First-principles data

Q: What does PBE+D3(BJ) give for CdSnS3 [R3m] (-3% uniaxial strain along [1-100]) (remark: doubtful)?
A: The distance from S to its farthest first-shell neighbor is 3.134 Å.

Q: What does PBEsol give for β-FeSO₄ (+2% strain applied along the [001] axis)?
A: The distance from S to its farthest first-shell neighbor is 1.512 Å and the mean ε_trans is -0.580 %.